| compound | space group | system | functional | heat of solution of Ni [eV] | heat of solution of Ni at saturation [eV] | change of volume by one atom of Ni [Å³] |
|---|---|---|---|---|---|---|
| hexagonal GaN2Ti3 | P6_3/mmc | dilute Ni impurity | DFT-r2SCAN | 0.45 | 1.13 | -1.6 |
| hR24-B3W | - | dilute Ni impurity | DFT-r2SCAN | 2.30 | 2.74 | -0.9 |